At the harmonic transition-state theory on rev-vdW-DF2 level, O3(ads) → O2(ads) + O(ads) on Ru(10-15) at an O precoverage of 8.9 nm⁻² (in-plane cell area 1.35 nm²) (remark: this method missed its lab check on clean surfaces' barriers; the layer rearranges into a higher form than its reference, and a lower one may exist; the search may have missed a lower arrangement of the layer; the barrier may be far too high, as the top wasn't joined to the reactant; no saddle, as the path falls straight to the products) shows a log10 of the backward rate constant in s⁻¹ (300 °C, per site at unit coverages) of -10.5.

According to PBEsol on HSE06 geometries, an O vacancy (charge +2; 1.1 Å into the amorphous In3GaZn2O8 from the interface; nearest its centre are O at 2.1 Å, Zn at 2.2 Å and In at 2.2 Å) in a stack of a-Al2O3-coated a-In3GaZn2O8 (remark: atoms' shifts narrowly missed their lab check; one small model of the interface; includes a wider rearrangement of the stack) has an initial-state O 1s binding-energy shift caused by the defect (one atom 3.0 Å from the defect's centre, the lower in value of 2 sorts there) of 0.25 eV, an initial-state O 1s binding-energy shift caused by the defect (one atom 3.0 Å from the defect's centre, the higher in value of 2 sorts there) of 0.45 eV, an initial-state O 1s binding-energy shift caused by the defect (one atom 3.1 Å from the defect's centre, the lower in value of 2 sorts there) of 0.46 eV, an initial-state O 1s binding-energy shift caused by the defect (one atom 3.1 Å from the defect's centre, the higher in value of 2 sorts there) of 0.86 eV, an initial-state Al 2p binding-energy shift caused by the defect (one atom 3.1 Å from the defect's centre) of 0.38 eV and an initial-state O 1s binding-energy shift caused by the defect (one atom 3.2 Å from the defect's centre) of 0.54 eV.

According to harmonic transition-state theory on RPBE//rev-vdW-DF2, the bond-breaking step HCOOH* → COOH* + H* on chlorine-precovered molybdenum (321), 7.2 Cl nm⁻² (in-plane cell area 1.11 nm²) (remark: the barrier may be too high, as the path starts above the reactants' lowest state; any barrier to entering the layer is left out) has a log10 of the reaction probability per collision from the gas (300 °C, if the layer doesn't block it) of -10.8.

According to G0W0@ωB97X-D3(BJ)//ωB97X-D3(BJ), gaseous GaMe2(CH2tBu) (name: dimethyl(neopentyl)gallium) (remark: not checked against measurements) has a binding energy of occupied level 14 (counted from the highest, with levels of like energy grouped) of 25.3 eV and a binding energy of occupied level 15 (counted from the highest, with levels of like energy grouped) of 25.6 eV.